{"formula": "Pd₃Pt₄Fe", "sg": "I4/mmm, tetragonal", "xc": "LDA", "mean density of states in a window of roughly ±0.2 eV centred on EF [states/eV per atom]": 2.123, "highest spin magnetic moment among all atomic sites [μ_B]": 0.000}
{"formula": "AlMo₄W₂Ti", "sg": "R3m, rhombohedral", "case": "R3m ordering, 50% unlike pairs", "xc": "r2SCAN", "calculated band-gap energy [eV]": 0.00}